Computed values

GLLB-SC run on Cu₂HgZrS₂Te₂ (space group No. 5) finished: calculated min. direct gap = 1.016 eV
GLLB-SC run on NaTaF₆ (space group No. 132), shear strain of +2.25% between the [001] and [110] directions finished: calculated min. direct gap = 10.04 eV
HSE12 run on Pb₂HgZn₂Te₅ (space group No. 160), keeping the Cd₂HgZn₂Te₅ lattice finished: calculated min. direct gap = 1.430 eV
hybrid DFT (HSE06) run on SrCaFeN2 (space group C2/m), -2.25% uniaxial strain along [100] finished: calculated min. direct gap = 2.200 eV, maximum atom-resolved spin moment = 3.221 Bohr magnetons, E_strain = 1.132 meV atom⁻¹, applied uniaxial stress (σ > 0 for tension) = -0.776 GPa
hybrid DFT (HSE06) run on InAlO3 (space group R3c), -0.5% biaxial strain in the (0001) plane finished: calculated min. direct gap = 4.187 eV, directionally averaged hole effective mass (harmonic mean) = 2.551 mₑ
PBE0 run on MgZnSe2 (space group I-42d) finished: calculated min. direct gap = 3.676 eV
hybrid DFT (HSE06) run on CdO (space group No. 225), (110) biaxial strain, ε = +1% finished: calculated min. direct gap = 2.151 eV, E_strain = 1.762 meV atom⁻¹, direction-averaged in-plane stress σ_ip (positive for tension) = 2.158 GPa [experiment: unstrained CdO (rock salt, Fm-3m): smallest direct gap = 2.3 eV]
HSE06+D3 run on Hf3PtSe8 (space group P1), -1% biaxial strain in the (001) plane finished: calculated min. direct gap = 1.139 eV, E_strain = 1.218 meV atom⁻¹, direction-averaged in-plane stress σ_ip (positive for tension) = -0.725 GPa
mBEEF run on YScGa₂O₆ (space group No. 147) finished: calculated min. direct gap = 3.630 eV
r2SCANh run on rhombohedral Sb₂Te₃, shear strain of +3.38% between the [11̄00] and [0001] directions finished: calculated min. direct gap = 0.489 eV
DD-RSH-CAM run on Cd₃MgS₂Te₂ (space group No. 25), (100) biaxial strain, ε = +1.6% finished: calculated min. direct gap = 1.788 eV
LDA+SOC run on LiIrSe₂ (space group No. 164), P = 4 GPa finished: calculated min. direct gap = 0.769 eV
DFT (r2SCAN) run on Rb₂LiAuH₆ (space group No. 139), -0.5% uniaxial strain parallel to [100] finished: calculated min. direct gap = 3.021 eV
mBJ run on wurtzite CdSe, +1.2% uniaxial strain parallel to [11̄00] finished: calculated min. direct gap = 1.933 eV [experiment: unstrained CdSe (P63mc): band gap = 1.73 eV (bulk)]
MN15-L run on K₂CdSiS₄ (space group No. 121) finished: calculated min. direct gap = 2.097 eV
hybrid DFT (HSE06) run on WMnFeAl (space group F-43m) (remark: doubtful) finished: calculated min. direct gap = 0.561 eV